First-principles data

## amorphous Ga-Zn oxide (Ga:Zn = 5:1), O atom (bonded to 3 Ga; 3.09 Å from the defect) at interstitial H (charge +1; as a hydroxyl; nearest metals Ga at 2.3 Å, Ga at 2.4 Å, Ga at 2.7 Å, Ga at 2.9 Å and Ga at 3.0 Å)
DFT (r2SCAN) results
remark: such values missed their lab check; a learned potential made the glass
C_Q(¹⁷O): 6.15 MHz
η (EFG): 0.33

## alpha-quartz SiO2 [P3221], Ga on Si's site next to Ge on Si's site, charge +1, spin 1, about C1 symmetry, nucleus: Ga with 4 O at 1.73 to 1.95 Å, part of the defect, 1.95 Å from the atom with the most spin
DD-PBE0 on HSE06 geometries results
⁶⁹Ga quadrupolar coupling constant CQ: -64.3 MHz
net unpaired spin inside the atomic Voronoi polyhedron: -0.012 electrons

## InAlP2 [P-4m2], Ti on In's site
DFT (r2SCAN) results
remark: the spin is unsure
number of unpaired electrons in the +1 charge state: 0.0
number of unpaired electrons in the 0 charge state: 1
number of unpaired electrons in the -1 charge state: 2
m_loc(Ti), q = 0, PAW-sphere projection: 0.88 μB
m_loc(Ti), q = -1, PAW-sphere projection: 1.42 μB

## H interstitial near the interface of SiO2 and Si0.75Ge0.25(110) strained to Si, 0.2 Å deep in Si0.75Ge0.25 from interface 1, bonded to 1 Si in the +1 charge state and to 1 Si in the -1 state
HISS results
remark: one site in one model; a metastable level in HSE06; its rebonding leaves an atom further out short of a bond; its depth differs with its charge; the same calculation in HSE06 missed its lab check
(0/-1) charge transition level above the VBM of Si0.75Ge0.25: 0.56 eV

## H2O2 adsorbed on θ-TaN(0001), with a full layer of NH in the places of the next N, coverage 1.12 per nm², intact
vdW-DF2 results
remark: not checked against measurements; an idealized termination
adsorption energy (negative if bound): -0.33 eV

## one-electron reduction of aqueous [TiF6]²⁻ to [TiF6]³⁻
ωB97M-V/SMD//B3LYP-D4 with 12 explicit outer waters results
remark: the method's mean absolute error on like measurements is 0.19 V
E⁰ vs. standard hydrogen electrode: -0.64 V

## gas-phase ligand exchange Co(acac)2 + SiH2Cl2 → Co(acac)Cl + SiH2ClOC(CH3)(CHC(CH3)(O)), acac: acetylacetonate
ωB97M-V//ωB97X-D3(BJ) results
remark: not checked against measurements
ΔHr(T = 298 K): 47.8 kJ mol⁻¹
Gibbs free energy change for the reaction at 100 °C and 1 bar: 38.4 kJ mol⁻¹
Gibbs free energy change for the reaction at 200 °C and 1 bar: 35.8 kJ mol⁻¹
Gibbs free energy change for the reaction at 300 °C and 1 bar: 33.3 kJ mol⁻¹
Gibbs free energy change for the reaction at 400 °C and 1 bar: 30.7 kJ mol⁻¹

## baddeleyite (zirconia), Pt at the Zr position, N↑ − N↓ equivalent to 0 μB at q = 0 and 1 μB at q = -1
hybrid DFT (HSE06) results
remark: one charge is never the lowest (negative U); the host also self-traps holes; such values missed their lab check
emission linewidth at 0 K for hole capture by the -1 charge state: 0.63 eV

## 4H-silicon carbide, S at the C position next to N at the C position, 4H polytype, charge 0, spin 1/2, on the hexagonal site of C and the quasi-cubic site of C, about Cs symmetry, nucleus: Si with 4 C at 1.88 to 1.90 Å, 2.75 Å from the atom with the most spin, mean of 2 alike
r2SCAN on HSE06 geometries results
remark: probably depends on the cell's size; the isotropic part lacks core polarization
²⁹Si a_iso: -9.52 MHz
b(²⁹Si) (A∥ = a + 2b): -1.80 MHz

## an O vacancy with added N near the interface of amorphous HfO2 on amorphous InGaZn4O7, 0.9 Å into the amorphous InGaZn4O7 from interface 2
DFT (r2SCAN) results
remark: one site in one model; shallow levels aren't counted; the defect moves or rebonds away from this site; includes a wider rearrangement of the stack; a more oxidized form may be more stable
stable charge state q at EF = EV (amorphous InGaZn4O7): 5 e

## 1T-SnS2-monolayer-supported Zn4 cluster, most stable horizontal arrangement
r2SCAN+rVV10 results
remark: the flat form isn't level
r_min(Zn-Zn) within the cluster: 2.40 angstrom
nearest-neighbour distance to surface S: 2.39 angstrom
Bader net charge on the supported cluster (positive = electron-deficient): 1.35 e
Σm_Hirshfeld over the cluster atoms (spin only): 0.0 μB
metal–support adhesion energy of the whole cluster, with the free cluster held in its adsorbed shape (positive if bound): 3.65 eV

## 6-atom iron nucleus on the clean AlN(10-10) surface, adsorption only, no surface reaction
HSE06+D3(BJ)//r2SCAN+rVV10 results
remark: the same calculation in r2SCAN+rVV10 missed its lab check; a larger cell may hold a lower, longer shape; the program warned about an electronic state; the flat form isn't level
E(heaped or upright) − E(flat-lying): 0.15 eV

## OH/H-terminated Si(100)-(2×1) (one of each per dimer, all OH on the same side of the dimer row), band of the O-H stretch of OH bonded to Hf and Si (one mode per cell) at the reacting site before the step O-H* + O-HfCl3* → (O)2HfCl2* + HCl (earlier: HfCl4 binds at O-H and loses Cl as HCl), simulation cell of 1.2 nm²
DFT-PBEsol results
vibrational frequency in the harmonic approximation: 3505 cm-1

## the reaction Rh(CH2CHCH2)* → Rh* + CH2CHCH2* on Si-terminated MnP-type RhSi(011) (axes b < a < c) precovered with 15.2 Si per nm², 1.58 nm² cell
rev-vdW-DF2 results
remark: this method missed its lab check on clean surfaces' barriers; the saddle has no imaginary mode on a rigid slab; the surface itself rearranges
ETS − EIS, with the adsorbed reactant as initial state: 0.49 eV
activation barrier for the back reaction starting from separately adsorbed products: 0.60 eV

## corundum (alumina), H interstitial next to Mg at the Al position, N↑ − N↓ equivalent to 2 μB at q = +2 and 1 μB at q = +1
DD-r2SCAN results
remark: it has rearranged away from the named sites; one charge is never the lowest (negative U); such values missed their lab check
relaxation energy in charge state +2, from the equilibrium geometry of charge state +1: 1.58 eV
Huang–Rhys factor on the q = +2 potential energy surface, starting from the q = +1 structure: 23
ħΩ (charge +2, +2/+1 configuration coordinate): 60 meV
relaxation energy in charge state +1, from the equilibrium geometry of charge state +2: 1.68 eV
Huang–Rhys factor on the q = +1 potential energy surface, starting from the q = +2 structure: 24
ħΩ (charge +1, +2/+1 configuration coordinate): 64 meV

## SiH3CH3* → CH3* + SiH3* on the Si-terminated HfSi(210) surface (b < c < a)
optB88-vdW//rev-vdW-DF2 results
remark: the same calculation in rev-vdW-DF2 missed its lab check
ETS − EIS, with the adsorbed reactant as initial state: 1.18 eV
ETS − E(gas-phase reactant): -0.02 eV

## gaseous SiBr(OMe)3, name: bromotrimethoxysilane
binary-encounter-Bethe (BEB) theory on Hartree-Fock orbitals with an ωB97M-V threshold results
remark: this method missed its lab check
σ_max (total electron-impact ionization): 18.4 Å²

## zinc-blende ZnS [F-43m], Sn on S's site, with the pure elements as reservoirs
hybrid DFT (HSE06) results
remark: not checked against measurements
ΔHf (EF = E_VBM + Eg/2): 5.19 eV
thermodynamically stable charge state at EF = E_VBM + Eg/2: 0.00 e
energy of formation for net charge +4 with the electron chemical potential at the VBM: 1.56 eV
energy of formation for net charge +3 with the electron chemical potential at the VBM: 2.17 eV
energy of formation for net charge +1 with the electron chemical potential at the VBM: 3.52 eV
energy of formation for net charge 0 with the electron chemical potential at the VBM: 5.19 eV

## P21/c HfO2 co-doped with 3.12% Y on the cation sublattice and 1.56% H on the anion sublattice, zero stress, one Hf31YO63H special quasirandom structure (SQS)
DFT-PBEsol results
remark: not checked against measurements
calculated band gap (counting any defect levels): 4.02 eV

## the gas-phase dissociation Sn(Me-amd)2 → Sn(Me-amd) + Me-amd, Me-amd: N,N'-dimethylacetamidinato
ωB97M-V//ωB97X-D3(BJ) results
remark: not checked against measurements
ΔE_diss(0 K): 3.12 eV

## nitrided SiO2/4H-SiC (polar faces), C atom (bonded to 2 H at 1.09 Å and 2 Si at 1.94 to 1.96 Å; bonded to the added H; 1.3 Å into the amorphous SiO2 from the interface at the Si face (0001) of 4H-SiC) at interstitial H (charge +1; 1.5 Å into the amorphous SiO2 from the interface at the Si face (0001) of 4H-SiC) in a stack
r2SCAN ΔSCF on HSE06 geometries results
remark: atoms' shifts narrowly missed their lab check; one small model of the interface; includes a wider rearrangement of the stack; atoms move off their sites; includes this model's interface dipole
ΔBE(C 1s) vs. the interior average of defect-free 4H-SiC: 1.02 eV

## aluminum arsenide, H interstitial next to an As vacancy, q = 0
DFT (r2SCAN) results
remark: the vacancy's electrons may be shared out unevenly
average net Bader charge of 2 aluminum atoms at a distance of 2.0 Å from the defect centre: 1.98 e
average net Bader charge of 2 aluminum atoms at a distance of 2.6 Å from the defect centre: 1.32 e
average net Bader charge of 4 arsenic atoms at a distance of 3.6 Å from the defect centre: -1.98 e
average net Bader charge of 3 arsenic atoms at a distance of 3.8 Å from the defect centre: -1.93 e
Bader atomic charge at a single As site (distance to defect centre: 3.9 Å): -1.95 e
average net Bader charge of 2 aluminum atoms at a distance of 4.2 Å from the defect centre: 2.00 e

## orthorhombic Hf0.5Zr0.5O2(100) on amorphous SiO2, Hf atom (bonded to 7 O at 2.05 to 2.60 Å and 1 Cl at 2.52 Å; bonded to the added Cl; 0.8 Å into the orthorhombic Hf0.5Zr0.5O2 from the interface) at an O vacancy with added Cl (charge -1; 0.6 Å into the orthorhombic Hf0.5Zr0.5O2 from the interface) in a stack
hybrid DFT (HSE06) results
remark: one small model of the interface; the alloy is an ordered stand-in
q_IAO(Hf) in the ground state: 1.58 e

## VSi2 [P6222], free-standing 1.13 nm thick (10-10) film, 17 atomic layers, both faces Si-terminated and cut 0.64 Å above the next Si layer, 300 K, current along [1-210]
PBEsol on rescaled r2SCAN geometries results
remark: not checked against measurements; functionals differ widely on its moments
ballistic-limit G/W: 4.91 G₀/nm
Sharvin conductance per unit area: 0.336 ×10¹⁵ S/m²
conductance per unit cross section relative to bulk in the ballistic limit: 0.781
σ/σ_bulk (same constant τ): 0.557